With r²SCAN+rVV10, we obtain for the reaction NMe2* → MeN=CH2* + H* (ligand's decomposition on a metal; following HNMe2 → NMe2* + H) on pristine Ru(0001) surface (slab model with a 1.01 nm² lateral cell) a transition-state interatomic distance of the C–H bond broken in the reaction of 1.49 Å and a lower bound on the TS imaginary frequency of 876 cm-1.
Calculations on the etch step (*Si)2(*SiH)CH + HCl(g) → (*Si)2CH2 + *SiHCl (HCl breaking the C-Si dimer bond; C in place of the reacting Si atom) on H-terminated Si(100)-(2×1) (one H per dimer atom) (simulation box with 1.18 nm² in-plane area) with r²SCAN+rVV10 yield a C-H distance at the transition state (a bond that the reaction forms) of 1.27 Å, a Si-Cl distance at the transition state (a bond that the reaction forms) of 3.08 Å, a hydrogen–chlorine separation in the transition state for the bond that breaks of 1.82 Å, a carbon–silicon separation in the transition state for the bond that breaks of 2.52 Å and a TS imaginary frequency (lower bound) of 578 cm-1.
With r²SCAN+rVV10, we obtain for the reaction SiMe2(nOct)(NMe2) → C12H28NSi* + H* (by C-H scission; SiMe2(nOct)(NMe2) = (dimethylamino)dimethyl(octyl)silane) on bare Cu(111) (1.48 nm² cell) (remark: crowded by its periodic images) a C–H separation at the saddle point for the bond that breaks of 1.68 Å, a lower limit of the transition-state imaginary frequency of 1002 cm-1 and a ZPE contribution to the energy of the transition state measured from the separated reactants of -0.20 eV.
With r²SCAN+rVV10, we obtain for the reaction Mo(C6H6)2 → C12H11Mo* + H* (by C-H scission, on the surface's metal atoms) on bare TiN(100) (1.16 nm² cell) a C–H separation at the saddle point for the bond that breaks of 1.66 Å, a lower limit of the transition-state imaginary frequency of 530 cm-1 and a ZPE contribution to the energy of the transition state measured from the separated reactants of -0.16 eV.